Q: What does SCC-DFTB (tight binding) give for silver(001) surface (film thickness 6.1 Å)?
A: The density of states within about 0.2 eV of the Fermi level is 0.428 states/eV per atom.

Task: estimate the GGA-PBE result for the (11-20) surface of Rb6PAs (space group P-6m2) (6.1 Å film).
Answer: electron affinity 1.94 eV